First-principles data

According to ωB97M-V/SMD//B3LYP-D4, Si-O bond breaking by H3PO4(aq) plus H3O⁺(aq) in SiO2 modeled as a Si(OSiH3)2F-OSiH3 cluster (associative route in 1 M pre-associated etchant with 3 extra explicit solvent waters) (remark: this method missed its lab check; the change with temperature is unreliable) has an overall free-energy barrier ΔG‡ (80 °C, largest climb from the reactants or any earlier minimum) of 81.6 kJ mol⁻¹, a log10 of the Eyring rate constant per bond (s⁻¹) at 80 °C and 1 M preassociated etchant of 0.8, an overall free-energy barrier ΔG‡ (160 °C, largest climb from the reactants or any earlier minimum) of 99.7 kJ mol⁻¹ and a log10 of the Eyring rate constant per bond (s⁻¹) at 160 °C and 1 M preassociated etchant of 0.9. According to ωB97M-V/SMD//B3LYP-D4, the aqueous cleavage of the Si-Ge bond of Si(GeH3)2(OH)-GeH3 (a cluster model of SiGe) by F⁻ with NH4⁺ (3 further explicit waters, etchant at 1 mol/L, its parts already together, associative path) (remark: this method missed its lab check; the change with temperature is unreliable; ωB97M-V's barriers for Ge and SiGe are far above those from measured etch rates) has an overall free-energy barrier ΔG‡ (80 °C, largest climb from the reactants or any earlier minimum) of 56.2 kJ mol⁻¹ and a log10 of the Eyring rate constant per bond (s⁻¹) at 80 °C and 1 M preassociated etchant of 4.5. At the ωB97M-V/SMD//B3LYP-D4 level, the reaction in which Br2 in water oxidizes the indium–nitrogen bond of the InN model cluster InCl2(H2O)-NH2 (microsolvated by 3 additional H2O, c(etchant) = 1 mol/L, oxidation in multiple steps) (remark: this method missed its lab check; the change with temperature is unreliable; rough, as its top isn't a saddle; the metal has fewer neighbors than in many solids, so may react far more easily than its film; the metal may hold too few waters; ωB97M-V's barriers on metals are below measured ones) shows an overall free-energy barrier ΔG‡ (80 °C, largest climb from the reactants or any earlier minimum) of 81.3 kJ mol⁻¹ and a log10(k_Eyring/s⁻¹) per bond at 80 °C with 1 mol/L etchant of 0.8. At the ωB97M-V/SMD//B3LYP-D4 level, aqueous-phase scission of the silicon–oxygen bond in Si(OSiH3)(OH)2-OSiH3 (a molecular model for SiO2) by H3PO4 (6 additional explicit H₂O, etchant at 1 mol L⁻¹, associative reaction path) (remark: this method missed its lab check; the change with temperature is unreliable) shows an overall free-energy barrier ΔG‡ (80 °C, largest climb from the reactants or any earlier minimum) of 84.6 kJ mol⁻¹, a log10(k_Eyring/s⁻¹) per bond at 80 °C with 1 mol/L etchant of 0.4, an overall free-energy barrier ΔG‡ (160 °C, largest climb from the reactants or any earlier minimum) of 103.4 kJ mol⁻¹ and a log10(k_Eyring/s⁻¹) per bond at 160 °C with 1 mol/L etchant of 0.5. At the ωB97M-V/SMD//B3LYP-D4 level, aqueous-phase scission of the zirconium–oxygen bond in ZrF3-OZr(OH)3 (a molecular model for ZrO2) by H3PO4 (microsolvated by 3 extra waters, 1 mol/L etchant, metal binds the entering ligand first) (remark: this method missed its lab check; the change with temperature is unreliable; the metal has fewer neighbors than in many solids, so may react far more easily than its film; the metal may hold too few waters; ωB97M-V's barriers on metals are below measured ones; forms with a further bridge, which can be much lower, were left out) shows an overall free-energy barrier ΔG‡ (80 °C, largest climb from the reactants or any earlier minimum) of 43.9 kJ mol⁻¹, a log10(k_Eyring/s⁻¹) per bond at 80 °C with 1 mol/L etchant of 6.4, an overall free-energy barrier ΔG‡ (160 °C, largest climb from the reactants or any earlier minimum) of 45.2 kJ mol⁻¹ and a log10(k_Eyring/s⁻¹) per bond at 160 °C with 1 mol/L etchant of 7.5. At the ωB97M-V/SMD//B3LYP-D4 level, aqueous-phase scission of the silicon–germanium bond in SiH2(GeH3)-GeH3 (a molecular model for SiGe) by HF (no extra explicit H2O, [etchant] = 1 M, direct route, no adduct) (remark: this method missed its lab check; the change with temperature is unreliable; ωB97M-V's barriers for Ge and SiGe are far above those from measured etch rates) shows an overall free-energy barrier ΔG‡ (80 °C, largest climb from the reactants or any earlier minimum) of 193.5 kJ mol⁻¹ and a log10(k_Eyring/s⁻¹) per bond at 80 °C with 1 mol/L etchant of -15.8. At the ωB97M-V/SMD//B3LYP-D4 level, the HF-induced splitting of the Si–N bond in a water-solvated silicon nitride cluster (Si(NH2)2(OH)-NHSiH3) (6 additional explicit H₂O, etchant at 1 mol L⁻¹, associative reaction path) (remark: this method missed its lab check; the change with temperature is unreliable; probably overstates the barrier, as another protonated group would leave first; ωB97M-V's Si-N barriers are far below those from measured etch rates) shows an overall free-energy barrier ΔG‡ (80 °C, largest climb from the reactants or any earlier minimum) of 35.4 kJ mol⁻¹ and a log10(k_Eyring/s⁻¹) per bond at 80 °C with 1 mol/L etchant of 7.6. At the ωB97M-V/SMD//B3LYP-D4 level, wet-chemical oxidation of the Ge-Ge bond in the germanium model cluster Ge(GeH3)3-GeH3 by aqueous H2O2 containing HF (3 more explicit waters, c(etchant) = 1 mol/L, etchant preassembled, oxidation in one step) (remark: this method missed its lab check; the change with temperature is unreliable; B3LYP-D4 and ωB97M-V disagree, so the saddle may be misplaced; probably too high, as this functional overestimates saddles with a long O-O bond; ωB97M-V's barriers for Ge and SiGe are far above those from measured etch rates) shows an overall free-energy barrier ΔG‡ (80 °C, largest climb from the reactants or any earlier minimum) of 175.4 kJ mol⁻¹ and a log10 of the Eyring rate constant per bond (s⁻¹) at 80 °C and 1 M preassociated etchant of -13.1. According to ωB97M-V/SMD//B3LYP-D4, Si-C bond cleavage of the SiF3-CH2Cl cluster by the OH⁻ anion in aqueous solution (pristine or plasma-exposed low-k film model) (3 additional explicit H₂O, etchant at 1 mol L⁻¹, associative reaction path) (remark: this method missed its lab check; the change with temperature is unreliable) has an overall free-energy barrier ΔG‡ (80 °C, largest climb from the reactants or any earlier minimum) of 126.5 kJ mol⁻¹ and a log10(k_Eyring/s⁻¹) per bond at 80 °C with 1 mol/L etchant of -5.8. At the ωB97M-V/SMD//B3LYP-D4 level, the splitting of the germanium model compound Ge(GeH3)3-GeH3 at the Ge-Ge bond by the NH2O⁻ anion in water (microsolvated by 3 additional H2O, c(etchant) = 1 mol/L, direct path without an adduct) (remark: this method missed its lab check; the change with temperature is unreliable; ωB97M-V's barriers for Ge and SiGe are far above those from measured etch rates) shows an overall free-energy barrier ΔG‡ (80 °C, largest climb from the reactants or any earlier minimum) of 140.6 kJ mol⁻¹ and a log10(k_Eyring/s⁻¹) per bond at 80 °C with 1 mol/L etchant of -7.9. At the ωB97M-V/SMD//B3LYP-D4 level, the aqueous cleavage of the Sn-O bond of Sn(OH)3-OIn(OH)2(H2O) (a cluster model of an oxide of In, Ga, Zn or Sn, such as IGZO or ITO) by H2O2 (keeping its O-O bond) (microsolvated by 3 extra waters, 1 mol/L etchant, metal binds the entering ligand first) (remark: this method missed its lab check; the change with temperature is unreliable; the metal has fewer neighbors than in many solids, so may react far more easily than its film; the metal may hold too few waters; ωB97M-V's barriers on metals are below measured ones; forms with a further bridge, which can be much lower, were left out) shows an overall free-energy barrier ΔG‡ (80 °C, largest climb from the reactants or any earlier minimum) of 55.1 kJ mol⁻¹ and a log10(k_Eyring/s⁻¹) per bond at 80 °C with 1 mol/L etchant of 4.7. According to ωB97M-V/SMD//B3LYP-D4, Ga-O bond cleavage by HF in aqueous solution in Ga(OH)2(H2O)-OZn(OH)(H2O)2 (a cluster model for In, Ga, Zn or Sn oxides such as IGZO or ITO) (microsolvated by 3 extra waters, 1 mol/L etchant, metal binds the entering ligand first) (remark: this method missed its lab check; the change with temperature is unreliable; the metal has fewer neighbors than in many solids, so may react far more easily than its film; the metal may hold too few waters; ωB97M-V's barriers on metals are below measured ones; forms with a further bridge, which can be much lower, were left out) has an overall free-energy barrier ΔG‡ (80 °C, largest climb from the reactants or any earlier minimum) of 35.1 kJ mol⁻¹ and a log10(k_Eyring/s⁻¹) per bond at 80 °C with 1 mol/L etchant of 7.7.